Relaxed structures from a DFT study of these cases:
- bis(ethylcyclopentadienyl)ruthenium adsorbed on hydroxylated hexagonal La2O3(0001), with 10.0 OH per nm²
- the reaction O-H* + Ru(EtCp)2 → O-Ru(EtCp)* + EtCpH (Ru(EtCp)2 = bis(ethylcyclopentadienyl)ruthenium) on hydroxylated hexagonal La2O3(0001), with 10.0 OH per nm²
- the reaction Ru(EtCp)2 → Ru(EtCp)* + EtCp* (Ru(EtCp)2 = bis(ethylcyclopentadienyl)ruthenium) on hydroxylated hexagonal La2O3(0001), with 10.0 OH per nm²

They can include metastable forms and reference structures, such as a clean host or a free molecule. Learned potentials proposed many of the starting structures, and made any amorphous part.

A slab (C14H30La36O60Ru), relaxed in r2SCAN+rVV10 with the first 45 atoms held:
141
Lattice="11.7859 0 0 -5.893 10.2069 0 0 0 35" pbc="T T F"
O 1.963 1.134 6
O 5.892 1.134 6
O 9.82 1.134 6
O -0.001 4.536 6
O 3.927 4.536 6
O 7.856 4.536 6
O -1.966 7.938 6
O 1.963 7.938 6
O 5.892 7.938 6
La -0.001 2.267 6.603
La 3.928 2.267 6.603
La 7.856 2.267 6.603
La -1.965 5.67 6.603
La 1.963 5.67 6.603
La 5.892 5.67 6.603
La -3.93 9.072 6.603
La -0.001 9.072 6.603
La 3.928 9.072 6.603
O 3.926 0 8.106
O 7.855 0 8.106
O 11.784 0 8.106
O 1.962 3.402 8.106
O 5.891 3.402 8.106
O 9.82 3.402 8.106
O -0.002 6.805 8.106
O 3.926 6.805 8.106
O 7.855 6.805 8.106
La 1.96 1.131 9.585
La 5.888 1.131 9.585
La 9.817 1.131 9.585
La -0.005 4.533 9.585
La 3.924 4.533 9.585
La 7.853 4.533 9.585
La -1.969 7.936 9.585
La 1.96 7.936 9.585
La 5.888 7.936 9.585
O -0.004 2.265 10.241
O 3.924 2.265 10.241
O 7.853 2.265 10.241
O -1.968 5.668 10.241
O 1.96 5.668 10.241
O 5.889 5.668 10.241
O -3.933 9.07 10.241
O -0.004 9.07 10.241
O 3.924 9.07 10.241
O 5.88 1.047 12.014
O 1.89 1.16 12.039
O 9.892 1.178 12.049
O 5.884 7.937 11.963
O 3.971 4.571 12.106
O 7.781 4.572 12.077
O -1.912 7.876 12.118
O 1.946 7.905 12.131
O -0.005 4.564 12.255
La 3.907 2.213 12.676
La 7.851 2.222 12.684
La 5.888 5.782 12.736
La -3.955 9.072 12.741
La 0 9.069 12.66
La 3.987 9.11 12.745
La 0.001 2.256 12.791
La -2.072 5.633 12.76
La 2.041 5.642 12.755
O 5.845 2.785 14.206
O 2.482 3.179 14.322
O -4.04 7.132 14.283
O 4.045 7.291 14.317
O 6.065 9.856 14.267
O 3.638 0.132 14.401
O 8.139 0.241 14.398
O 9.158 3.256 14.353
H 5.875 3.659 14.675
O 0.045 8.645 14.99
O -1.671 5.84 15.137
O 1.732 5.792 15.149
O 5.84 5.191 15.242
O -0.113 2.361 15.321
La 5.902 0.772 15.739
La 1.91 1.276 15.68
La 5.915 7.816 15.736
La 8.054 4.716 15.842
La 9.622 1.421 15.861
La 3.678 4.563 15.868
La -2 8 15.929
La 2.11 7.985 15.889
La -0.007 4.618 16.179
O 4.151 2.235 16.712
O 7.393 2.495 16.749
O 4.355 9.448 16.788
O -4.07 9.422 16.945
O 3.87 6.596 17.221
O 7.913 6.64 17.289
O 0.024 6.88 17.297
O 1.828 3.512 17.397
O -1.898 3.595 17.406
O 1.69 9.909 17.399
O -1.146 9.703 17.521
H 3.826 9.377 17.593
H 4.031 2.234 17.666
H 7.494 2.189 17.657
H -4.039 9.052 17.835
H -1.933 10.2 17.766
H 0.969 9.765 18.027
H -3.909 6.802 18.241
H 3.914 6.753 18.168
H -0.016 7.257 18.181
H 1.945 3.401 18.344
H 9.587 3.561 18.317
H 5.85 8.57 18.529
H 5.894 5.927 19.206
H -2.053 8.69 19.245
C 5.778 8.145 19.52
H 9.408 0.253 19.63
H 2.416 0.762 19.629
H 4.181 0.874 19.681
H -2.211 6.068 19.81
H 0.089 0.655 19.915
C 5.773 6.76 19.883
C 3.267 1.063 20.248
C -2.341 8.267 20.2
H 3.195 2.137 20.434
C -2.399 6.872 20.508
C 9.822 0.609 20.577
H 9.712 1.695 20.609
C 11.293 0.208 20.727
C 5.582 8.932 20.698
Ru -4.363 7.755 20.905
C 5.574 6.686 21.297
H 9.216 0.183 21.379
C -2.631 9.007 21.391
C 3.285 0.289 21.561
H -0.093 0.611 21.663
C 5.458 8.021 21.795
H 5.528 5.782 21.884
C -2.719 6.739 21.893
H 4.187 0.562 22.122
H 2.438 0.588 22.187
H -2.838 5.812 22.434
C -2.864 8.053 22.435
H 5.307 8.3 22.828
H -3.111 8.293 23.46

A slab (C14H30La36O60Ru), relaxed in r2SCAN+rVV10 with the first 45 atoms held:
141
Lattice="11.7859 0 0 -5.893 10.2069 0 0 0 35" pbc="T T F"
O 1.963 1.134 6
O 5.892 1.134 6
O 9.82 1.134 6
O -0.001 4.536 6
O 3.927 4.536 6
O 7.856 4.536 6
O -1.966 7.938 6
O 1.963 7.938 6
O 5.892 7.938 6
La -0.001 2.267 6.603
La 3.928 2.267 6.603
La 7.856 2.267 6.603
La -1.965 5.67 6.603
La 1.963 5.67 6.603
La 5.892 5.67 6.603
La -3.93 9.072 6.603
La -0.001 9.072 6.603
La 3.928 9.072 6.603
O 3.926 0 8.106
O 7.855 0 8.106
O 11.784 0 8.106
O 1.962 3.402 8.106
O 5.891 3.402 8.106
O 9.82 3.402 8.106
O -0.002 6.805 8.106
O 3.926 6.805 8.106
O 7.855 6.805 8.106
La 1.96 1.131 9.585
La 5.888 1.131 9.585
La 9.817 1.131 9.585
La -0.005 4.533 9.585
La 3.924 4.533 9.585
La 7.853 4.533 9.585
La -1.969 7.936 9.585
La 1.96 7.936 9.585
La 5.888 7.936 9.585
O -0.004 2.265 10.241
O 3.924 2.265 10.241
O 7.853 2.265 10.241
O -1.968 5.668 10.241
O 1.96 5.668 10.241
O 5.889 5.668 10.241
O -3.933 9.07 10.241
O -0.004 9.07 10.241
O 3.924 9.07 10.241
O 5.88 1.048 12.011
O 1.891 1.154 12.041
O 9.891 1.185 12.045
O 5.885 7.936 11.961
O 3.971 4.567 12.108
O 7.78 4.575 12.078
O -1.914 7.878 12.118
O 1.94 7.906 12.127
O 0 4.563 12.263
La 3.906 2.209 12.677
La 7.851 2.225 12.684
La 2.047 5.647 12.75
La 5.887 5.784 12.739
La -3.959 9.067 12.745
La -0.001 9.072 12.66
La 3.985 9.116 12.739
La 0.002 2.25 12.798
La -2.067 5.633 12.756
O 5.841 2.78 14.203
O 6.04 9.859 14.249
O 2.49 3.161 14.336
O 9.177 3.275 14.341
O -4.051 7.117 14.287
O 4.04 7.293 14.298
O 3.642 0.128 14.416
O 8.139 0.252 14.387
H 5.88 3.645 14.683
O 0.046 8.655 14.994
O 1.746 5.779 15.143
O -1.664 5.859 15.14
O -0.107 2.35 15.329
O 5.838 5.186 15.255
La 1.917 1.265 15.702
La 5.888 7.836 15.731
La 5.899 0.77 15.753
La 8.066 4.74 15.816
La 9.615 1.423 15.856
La 3.682 4.541 15.873
La -1.982 8.013 15.945
La 2.11 7.971 15.885
La 0 4.614 16.162
O 4.143 2.215 16.732
O 7.391 2.508 16.691
O 4.362 9.468 16.828
O -4.071 9.399 16.906
O 3.891 6.621 17.177
O 7.883 6.692 17.314
O 0.08 6.873 17.279
O 1.811 3.53 17.407
O -1.921 3.623 17.392
O 1.718 9.914 17.381
H 7.471 2.337 17.635
H 3.728 9.454 17.559
O -1.092 9.656 17.573
H 4.166 2.243 17.694
H -4.08 8.82 17.675
H 5.844 5.046 17.792
H 0.994 9.782 18.009
H -1.848 10.094 17.975
H 4.059 6.728 18.119
H -0.001 7.324 18.124
H 7.686 6.537 18.245
H 1.973 3.276 18.318
H -2.036 3.553 18.343
C 5.758 4.672 18.803
H 5.133 8.532 19.146
H 3.544 4.687 19.162
H 2.638 8.43 19.325
H 7.888 4.341 19.407
C 4.541 4.494 19.534
C 6.839 4.309 19.663
H 2.45 6.72 19.738
H -4.08 8.093 19.816
C 2.35 7.738 20.12
C 5.476 8.127 20.089
H 1.292 7.918 20.326
C 6.844 7.899 20.439
Ru 5.768 5.997 20.532
C 4.861 4.021 20.846
C 6.288 3.912 20.921
C 4.66 7.772 21.214
C 3.181 7.946 21.378
H 3.512 2.613 21.669
H 6.853 3.587 21.78
H 2.984 4.278 21.787
C 6.885 7.399 21.775
H 3.003 8.96 21.758
C 3.86 3.63 21.888
H 2.843 7.266 22.166
C 5.541 7.325 22.249
H -4.013 7.132 22.326
H 5.23 7.001 23.231
C 4.387 3.679 23.316
H 5.203 2.97 23.462
H 4.764 4.675 23.552
H 3.601 3.428 24.029

A slab (C14H30La36O60Ru), relaxed in r2SCAN+rVV10 with the first 45 atoms held:
141
Lattice="11.7859 0 0 -5.893 10.2069 0 0 0 35" pbc="T T F"
O 1.963 1.134 6
O 5.892 1.134 6
O 9.82 1.134 6
O -0.001 4.536 6
O 3.927 4.536 6
O 7.856 4.536 6
O -1.966 7.938 6
O 1.963 7.938 6
O 5.892 7.938 6
La -0.001 2.267 6.603
La 3.928 2.267 6.603
La 7.856 2.267 6.603
La -1.965 5.67 6.603
La 1.963 5.67 6.603
La 5.892 5.67 6.603
La -3.93 9.072 6.603
La -0.001 9.072 6.603
La 3.928 9.072 6.603
O 3.926 0 8.106
O 7.855 0 8.106
O 11.784 0 8.106
O 1.962 3.402 8.106
O 5.891 3.402 8.106
O 9.82 3.402 8.106
O -0.002 6.805 8.106
O 3.926 6.805 8.106
O 7.855 6.805 8.106
La 1.96 1.131 9.585
La 5.888 1.131 9.585
La 9.817 1.131 9.585
La -0.005 4.533 9.585
La 3.924 4.533 9.585
La 7.853 4.533 9.585
La -1.969 7.936 9.585
La 1.96 7.936 9.585
La 5.888 7.936 9.585
O -0.004 2.265 10.241
O 3.924 2.265 10.241
O 7.853 2.265 10.241
O -1.968 5.668 10.241
O 1.96 5.668 10.241
O 5.889 5.668 10.241
O -3.933 9.07 10.241
O -0.004 9.07 10.241
O 3.924 9.07 10.241
O 5.875 1.052 12.013
O 1.89 1.155 12.038
O 9.892 1.179 12.044
O 5.882 7.936 11.962
O 3.969 4.568 12.114
O 7.777 4.571 12.08
O -1.906 7.88 12.116
O 1.947 7.91 12.129
O 0 4.557 12.257
La 3.899 2.213 12.68
La 7.852 2.219 12.688
La -2.065 5.633 12.741
La 5.888 5.783 12.735
La -3.956 9.067 12.739
La 0.003 9.077 12.662
La 3.989 9.115 12.748
La 0 2.248 12.802
La 2.039 5.647 12.75
O 5.835 2.784 14.216
O 2.449 3.164 14.328
O 9.187 3.266 14.335
O -4.041 7.105 14.276
O 4.046 7.308 14.331
O 6.073 9.854 14.251
O 3.639 0.123 14.408
O 8.145 0.27 14.398
H 5.875 3.657 14.685
O 0.064 8.68 14.997
O 1.748 5.797 15.135
O -1.639 5.862 15.104
O 5.835 5.194 15.245
O -0.122 2.332 15.357
La 1.903 1.245 15.692
La 5.909 7.821 15.742
La 5.885 0.784 15.769
La 8.072 4.751 15.779
La 9.593 1.432 15.889
La 3.679 4.556 15.863
La -1.98 8.014 15.912
La 2.116 7.992 15.906
La 0.008 4.605 16.133
O 4.124 2.22 16.725
O 7.374 2.541 16.735
O 4.351 9.446 16.773
O -4.082 9.391 16.911
O 3.885 6.595 17.237
O -3.829 6.695 17.274
O 0.086 6.868 17.27
O 1.857 3.562 17.423
O -1.917 3.652 17.384
O 1.689 9.951 17.389
H 7.479 2.24 17.645
H 3.859 2.296 17.647
H 3.897 9.361 17.62
O -1.117 9.633 17.56
H -4.054 8.812 17.68
H 0.954 9.787 17.998
H -1.846 10.101 17.979
H -0.013 7.315 18.116
H 9.455 3.735 18.249
H 7.985 6.477 18.217
H 3.828 6.586 18.196
H 1.841 3.563 18.383
H 6.655 4.362 18.42
H -1.482 5.66 18.868
H 5.591 1.737 19.109
H 5.8 6.764 19.313
C 6.536 4.654 19.455
H -2.49 8.01 19.675
H 7.952 2.198 19.814
C -1.77 5.903 19.88
C 6.054 5.914 19.929
H 6.204 0.418 20.099
C 5.938 1.476 20.112
H -1.294 3.151 20.127
C -2.307 7.154 20.308
C 7.126 2.349 20.52
C 6.754 3.795 20.579
H 5.103 1.612 20.804
Ru 8.041 5.565 20.771
H 0.099 3.824 20.935
C -0.988 3.696 21.025
C -1.622 5.052 21.022
C 5.961 5.839 21.352
H 7.5 2.031 21.496
C 6.391 4.536 21.749
C -2.507 7.084 21.719
H 5.624 6.626 22.008
H -0.89 1.865 22.18
C -2.086 5.792 22.158
C -1.293 2.874 22.27
H -2.899 7.871 22.345
H 9.416 2.801 22.427
H 6.433 4.163 22.762
H -0.856 3.328 23.161
H -2.11 5.436 23.176

A slab (C14H30La36O60Ru), relaxed in r2SCAN+rVV10 with the first 45 atoms held:
141
Lattice="11.7859 0 0 -5.893 10.2069 0 0 0 35" pbc="T T F"
O 1.963 1.134 6
O 5.892 1.134 6
O 9.82 1.134 6
O -0.001 4.536 6
O 3.927 4.536 6
O 7.856 4.536 6
O -1.966 7.938 6
O 1.963 7.938 6
O 5.892 7.938 6
La -0.001 2.267 6.603
La 3.928 2.267 6.603
La 7.856 2.267 6.603
La -1.965 5.67 6.603
La 1.963 5.67 6.603
La 5.892 5.67 6.603
La -3.93 9.072 6.603
La -0.001 9.072 6.603
La 3.928 9.072 6.603
O 3.926 0 8.106
O 7.855 0 8.106
O 11.784 0 8.106
O 1.962 3.402 8.106
O 5.891 3.402 8.106
O 9.82 3.402 8.106
O -0.002 6.805 8.106
O 3.926 6.805 8.106
O 7.855 6.805 8.106
La 1.96 1.131 9.585
La 5.888 1.131 9.585
La 9.817 1.131 9.585
La -0.005 4.533 9.585
La 3.924 4.533 9.585
La 7.853 4.533 9.585
La -1.969 7.936 9.585
La 1.96 7.936 9.585
La 5.888 7.936 9.585
O -0.004 2.265 10.241
O 3.924 2.265 10.241
O 7.853 2.265 10.241
O -1.968 5.668 10.241
O 1.96 5.668 10.241
O 5.889 5.668 10.241
O -3.933 9.07 10.241
O -0.004 9.07 10.241
O 3.924 9.07 10.241
O 5.882 1.047 12.013
O 1.89 1.156 12.042
O 9.891 1.183 12.044
O 5.886 7.935 11.959
O 3.972 4.566 12.105
O 7.781 4.573 12.08
O -1.916 7.881 12.115
O 1.938 7.905 12.128
O -0.002 4.563 12.266
La 3.907 2.21 12.678
La 7.853 2.225 12.684
La 2.047 5.646 12.747
La 5.887 5.783 12.739
La -3.96 9.07 12.747
La -0.003 9.071 12.66
La 3.986 9.113 12.739
La 0 2.249 12.798
La -2.069 5.636 12.756
O 5.847 2.781 14.201
O 6.027 9.853 14.247
O 2.491 3.171 14.334
O 9.186 3.27 14.342
O -4.054 7.121 14.282
O 4.04 7.285 14.296
O 3.64 0.143 14.42
O 8.146 0.238 14.392
H 5.877 3.644 14.687
O 0.037 8.658 14.996
O 1.736 5.789 15.138
O -1.672 5.86 15.141
O -0.101 2.346 15.329
O 5.837 5.186 15.259
La 1.928 1.279 15.713
La 5.891 7.838 15.727
La 5.897 0.771 15.754
La 8.063 4.732 15.82
La 9.623 1.414 15.856
La 3.675 4.558 15.868
La 2.106 7.981 15.876
La -1.987 8.01 15.959
La -0.004 4.614 16.15
O 4.152 2.233 16.735
O 7.405 2.494 16.682
O 4.375 9.47 16.841
O -4.074 9.403 16.905
O 3.88 6.63 17.182
O 7.883 6.688 17.302
O 0.065 6.872 17.279
O 1.805 3.531 17.398
O -1.923 3.623 17.403
O 1.712 9.905 17.381
H 7.494 2.326 17.627
H 3.742 9.437 17.572
O -1.1 9.666 17.576
H 4.198 2.263 17.696
H -4.093 8.857 17.697
H 5.738 5.067 17.767
H 0.987 9.766 18.007
H -1.85 10.108 17.984
H 4.059 6.771 18.117
H -0.001 7.31 18.133
H 7.674 6.533 18.232
H 2.019 3.301 18.304
H -1.936 3.583 18.362
C 5.73 4.672 18.774
H 7.898 4.284 19.149
H 5.363 8.551 19.21
H 3.562 4.729 19.344
C 6.881 4.267 19.515
H 2.896 8.683 19.466
C 4.584 4.504 19.614
H 2.627 6.953 19.717
H -3.85 8.007 19.829
C 5.712 8.111 20.137
C 2.582 7.934 20.195
H 1.536 8.143 20.427
Ru 5.931 5.96 20.519
C 7.076 7.823 20.458
H 9.192 3.053 20.808
C 6.464 3.852 20.82
C 5.041 4.004 20.873
C 4.898 7.752 21.262
C 3.431 7.978 21.458
H 9.003 4.626 21.591
C 8.816 3.556 21.702
H 4.42 3.773 21.727
C 7.116 7.285 21.78
H 7.166 2.199 21.943
C 7.331 3.283 21.9
H 3.305 8.958 21.936
H 3.064 7.242 22.18
H -3.784 6.974 22.312
C 5.779 7.241 22.271
H 9.397 3.191 22.55
H 6.999 3.677 22.865
H 5.468 6.886 23.243

A slab (C14H30La36O60Ru), relaxed in r2SCAN+rVV10 with the first 45 atoms held:
141
Lattice="11.7859 0 0 -5.893 10.2069 0 0 0 35" pbc="T T F"
O 1.963 1.134 6
O 5.892 1.134 6
O 9.82 1.134 6
O -0.001 4.536 6
O 3.927 4.536 6
O 7.856 4.536 6
O -1.966 7.938 6
O 1.963 7.938 6
O 5.892 7.938 6
La -0.001 2.267 6.603
La 3.928 2.267 6.603
La 7.856 2.267 6.603
La -1.965 5.67 6.603
La 1.963 5.67 6.603
La 5.892 5.67 6.603
La -3.93 9.072 6.603
La -0.001 9.072 6.603
La 3.928 9.072 6.603
O 3.926 0 8.106
O 7.855 0 8.106
O 11.784 0 8.106
O 1.962 3.402 8.106
O 5.891 3.402 8.106
O 9.82 3.402 8.106
O -0.002 6.805 8.106
O 3.926 6.805 8.106
O 7.855 6.805 8.106
La 1.96 1.131 9.585
La 5.888 1.131 9.585
La 9.817 1.131 9.585
La -0.005 4.533 9.585
La 3.924 4.533 9.585
La 7.853 4.533 9.585
La -1.969 7.936 9.585
La 1.96 7.936 9.585
La 5.888 7.936 9.585
O -0.004 2.265 10.241
O 3.924 2.265 10.241
O 7.853 2.265 10.241
O -1.968 5.668 10.241
O 1.96 5.668 10.241
O 5.889 5.668 10.241
O -3.933 9.07 10.241
O -0.004 9.07 10.241
O 3.924 9.07 10.241
O 5.874 1.049 12.007
O 1.891 1.159 12.039
O 9.889 1.18 12.044
O 5.885 7.936 11.961
O 3.973 4.571 12.105
O 7.775 4.572 12.079
O -1.904 7.878 12.116
O 1.944 7.91 12.134
O -0.002 4.559 12.261
La 3.904 2.219 12.674
La 7.846 2.219 12.686
La -2.069 5.633 12.747
La 5.886 5.784 12.735
La -3.952 9.067 12.736
La 0.002 9.078 12.673
La 3.99 9.114 12.746
La -0.003 2.249 12.794
La 2.042 5.644 12.751
O 5.831 2.771 14.217
O 6.079 9.874 14.237
O 2.448 3.192 14.308
O 9.184 3.262 14.33
O -4.036 7.125 14.297
O 4.055 7.31 14.324
O 3.638 0.12 14.397
O 8.136 0.255 14.393
H 5.874 3.646 14.681
O 0.051 8.681 15.016
O 1.759 5.817 15.138
O -1.646 5.864 15.112
O 5.834 5.191 15.233
O -0.112 2.34 15.369
La 1.908 1.247 15.647
La 5.913 7.814 15.746
La 5.875 0.783 15.797
La 8.066 4.739 15.809
La 9.59 1.433 15.865
La 3.682 4.564 15.868
La -1.989 8.008 15.937
La 2.124 8.008 15.902
La 0.015 4.623 16.122
O 4.091 2.209 16.718
O 7.352 2.535 16.71
O 4.342 9.438 16.738
O -4.083 9.389 16.889
O 3.913 6.604 17.235
O -1.961 3.65 17.307
O 7.931 6.638 17.323
O 0.066 6.854 17.3
O 1.899 3.607 17.446
O 1.7 9.941 17.41
H 3.744 2.357 17.604
H 3.933 9.376 17.61
O -1.112 9.63 17.586
H 7.486 2.382 17.652
H -4.108 9.056 17.79
H 0.015 1.893 17.924
H 0.967 9.79 18.024
H -1.821 10.123 18.008
H -0.044 7.352 18.116
H 3.901 6.679 18.193
H -1.886 3.543 18.263
H 7.927 6.68 18.283
H 1.655 3.589 18.378
C -0.14 1.585 18.948
H 9.416 1.314 19.087
H -1.592 5.376 19.168
H 7.912 4.646 19.422
C 10.387 1.316 19.567
H 1.034 5.39 19.608
H 1.939 1.53 19.778
C 0.877 1.407 19.933
H 8.024 3.01 20.06
C -1.119 5.064 20.089
C 7.734 4.032 20.308
C 0.288 5.075 20.324
H 6.662 4.047 20.514
Ru -0.452 3.017 20.578
C 10.613 0.972 20.936
C 0.242 1.033 21.157
C -1.779 4.62 21.281
C 8.53 4.532 21.509
H 8.619 1.04 21.643
C 0.512 4.644 21.666
H 3.47 9.668 21.727
H 8.165 5.527 21.796
C 9.553 0.529 21.895
H 0.745 0.834 22.091
H 1.471 4.548 22.153
C -0.76 4.372 22.255
H 8.347 3.882 22.371
H -0.931 4.041 23.268
C 9.893 0.754 23.361
H 10.088 1.811 23.553
H 10.781 0.193 23.655
H 9.072 0.432 24.004

A slab (H12La36O60), relaxed in r2SCAN+rVV10 with the first 45 atoms held:
108
Lattice="11.7859 0 0 -5.893 10.2069 0 0 0 35" pbc="T T F"
O 1.963 1.134 6
O 5.892 1.134 6
O 9.82 1.134 6
O -0.001 4.536 6
O 3.927 4.536 6
O 7.856 4.536 6
O -1.966 7.938 6
O 1.963 7.938 6
O 5.892 7.938 6
La -0.001 2.267 6.603
La 3.928 2.267 6.603
La 7.856 2.267 6.603
La -1.965 5.67 6.603
La 1.963 5.67 6.603
La 5.892 5.67 6.603
La -3.93 9.072 6.603
La -0.001 9.072 6.603
La 3.928 9.072 6.603
O 3.926 0 8.106
O 7.855 0 8.106
O 11.784 0 8.106
O 1.962 3.402 8.106
O 5.891 3.402 8.106
O 9.82 3.402 8.106
O -0.002 6.805 8.106
O 3.926 6.805 8.106
O 7.855 6.805 8.106
La 1.96 1.131 9.585
La 5.888 1.131 9.585
La 9.817 1.131 9.585
La -0.005 4.533 9.585
La 3.924 4.533 9.585
La 7.853 4.533 9.585
La -1.969 7.936 9.585
La 1.96 7.936 9.585
La 5.888 7.936 9.585
O -0.004 2.265 10.241
O 3.924 2.265 10.241
O 7.853 2.265 10.241
O -1.968 5.668 10.241
O 1.96 5.668 10.241
O 5.889 5.668 10.241
O -3.933 9.07 10.241
O -0.004 9.07 10.241
O 3.924 9.07 10.241
O 5.898 1.046 12.012
O 1.891 1.179 12.046
O 9.884 1.163 12.041
O 5.897 7.935 11.963
O 4.004 4.571 12.078
O 7.806 4.574 12.099
O -1.955 7.904 12.133
O 1.898 7.877 12.117
O -0.013 4.565 12.271
La 3.929 2.222 12.685
La 7.868 2.218 12.672
La 2.061 5.632 12.746
La 5.89 5.784 12.738
La -0.011 9.069 12.666
La 3.948 9.072 12.736
La -0.003 2.249 12.79
La -2.059 5.644 12.769
La -3.999 9.112 12.751
O 5.94 2.778 14.209
O 5.695 9.86 14.25
O 9.283 3.192 14.327
O 2.607 3.266 14.341
O 4.025 7.118 14.276
O -4.041 7.334 14.344
O 8.117 0.108 14.392
O 3.65 0.259 14.411
H 5.91 3.655 14.672
O -0.075 8.638 15.009
O 1.64 5.864 15.112
O 5.956 5.192 15.23
O -1.777 5.796 15.176
O 0.114 2.349 15.31
La 5.899 0.772 15.745
La 9.874 1.275 15.67
La 3.722 4.742 15.8
La 5.854 7.822 15.762
La 2.185 1.431 15.877
La 8.09 4.527 15.918
La -2.136 7.987 15.911
La 2.013 8.02 15.884
La -0.006 4.607 16.129
O 7.659 2.207 16.742
O 4.428 2.543 16.707
O -4.38 9.451 16.763
O 4.118 9.376 16.856
O 3.846 6.612 17.286
O 7.88 6.602 17.259
O -0.039 6.916 17.318
O -1.783 3.537 17.392
O 1.913 3.614 17.371
O -1.728 9.99 17.386
O 1.295 9.757 17.533
H 7.681 1.746 17.59
H 4.308 2.363 17.644
H -3.939 9.373 17.615
H 3.673 9.356 17.711
H 0.616 9.231 17.974
H 7.845 6.674 18.216
H 3.869 6.882 18.206
H 9.677 3.282 18.258
H 2.131 3.684 18.303
H -0.045 6.919 18.279
H -1.366 10.055 18.273

A slab (C7H20La36O60Ru), relaxed in r2SCAN+rVV10 with the first 45 atoms held:
124
Lattice="11.7859 0 0 -5.893 10.2069 0 0 0 35" pbc="T T F"
O 1.963 1.134 6
O 5.892 1.134 6
O 9.82 1.134 6
O -0.001 4.536 6
O 3.927 4.536 6
O 7.856 4.536 6
O -1.966 7.938 6
O 1.963 7.938 6
O 5.892 7.938 6
La -0.001 2.267 6.603
La 3.928 2.267 6.603
La 7.856 2.267 6.603
La -1.965 5.67 6.603
La 1.963 5.67 6.603
La 5.892 5.67 6.603
La -3.93 9.072 6.603
La -0.001 9.072 6.603
La 3.928 9.072 6.603
O 3.926 0 8.106
O 7.855 0 8.106
O 11.784 0 8.106
O 1.962 3.402 8.106
O 5.891 3.402 8.106
O 9.82 3.402 8.106
O -0.002 6.805 8.106
O 3.926 6.805 8.106
O 7.855 6.805 8.106
La 1.96 1.131 9.585
La 5.888 1.131 9.585
La 9.817 1.131 9.585
La -0.005 4.533 9.585
La 3.924 4.533 9.585
La 7.853 4.533 9.585
La -1.969 7.936 9.585
La 1.96 7.936 9.585
La 5.888 7.936 9.585
O -0.004 2.265 10.241
O 3.924 2.265 10.241
O 7.853 2.265 10.241
O -1.968 5.668 10.241
O 1.96 5.668 10.241
O 5.889 5.668 10.241
O -3.933 9.07 10.241
O -0.004 9.07 10.241
O 3.924 9.07 10.241
O 5.893 1.052 12.013
O 1.892 1.182 12.041
O 9.882 1.16 12.036
O 5.895 7.929 11.961
O 3.998 4.565 12.08
O 7.802 4.573 12.102
O -1.946 7.908 12.131
O 1.902 7.88 12.117
O -0.004 4.557 12.262
La 3.92 2.22 12.693
La 7.872 2.219 12.677
La -2.047 5.641 12.748
La 2.057 5.634 12.743
La 5.886 5.778 12.728
La -4 9.119 12.746
La -0.006 9.077 12.665
La 3.956 9.075 12.736
La -0.008 2.239 12.806
O 5.931 2.779 14.209
O 5.742 9.886 14.2
O 9.324 3.208 14.294
O 4.027 7.12 14.285
O -4.03 7.312 14.335
O 8.129 0.12 14.398
O 3.618 0.245 14.428
O 2.586 3.263 14.354
H 5.905 3.648 14.684
O -0.07 8.671 15.008
O -1.737 5.83 15.138
O 1.635 5.871 15.107
O 5.946 5.203 15.231
O 0.089 2.352 15.364
La 9.858 1.272 15.684
La 5.878 7.81 15.741
La 5.901 0.792 15.79
La 3.716 4.746 15.804
La 2.168 1.426 15.902
La 8.104 4.591 15.854
La -2.12 8.007 15.882
La 2.011 8.03 15.888
La 0 4.62 16.118
O 7.684 2.265 16.642
O 4.43 2.555 16.726
O 4.093 9.321 16.742
O -4.511 9.513 16.857
O 7.891 6.65 17.221
O 3.838 6.644 17.314
O -0.063 6.935 17.309
O 1.938 3.657 17.38
O -1.802 9.997 17.375
O -1.876 3.718 17.47
O 1.194 9.71 17.547
H 7.88 2.146 17.582
H 3.973 9.01 17.643
H -3.948 9.374 17.627
H 4.281 2.43 17.669
H 0.508 9.119 17.887
H 7.9 6.652 18.182
H 1.974 3.675 18.34
H 3.804 6.626 18.274
H -0.09 6.903 18.271
H -1.442 10.078 18.262
H 11.435 0.113 18.611
H 8.717 0.183 18.916
Ru 10.152 2.647 18.929
C 10.881 0.689 19.342
H 6.662 1.191 19.405
H 6.873 2.946 19.374
C 9.454 0.727 19.5
C 6.697 2.089 20.029
C -0.337 1.588 20.295
H 0.714 1.814 20.401
H 5.721 2.221 20.501
C 9.149 1.658 20.552
C 10.389 2.174 21.037
C 7.792 1.989 21.087
H 7.857 2.925 21.65
H 7.522 1.212 21.814
H -1.296 2.939 21.793
